DFT results

Ca3SnO(110) deposited on GaSb(110) / r²SCAN+rVV10 / work of separation 0.975 J/m² / shortest distance across 2.56 Å / interface dipole -2.10 eV
Na0.5Ag0.5TaO3/Ba0.5Sr0.5TiO3 heterostructure, pseudomorphic on Sr0.5Pb0.5TiO3(001) / a dielectric-dependent hybrid+SOC / hole barrier from the first layer into the second 0.135 eV / calculated first layer's gap 3.52 eV / calculated second layer's gap 3.29 eV